Calculated properties

- MoNiSi (F-43m): GGA-PBE (remark: doubtful: it includes the strain energy of another functional's geometry) E_form 0.08 eV atom⁻¹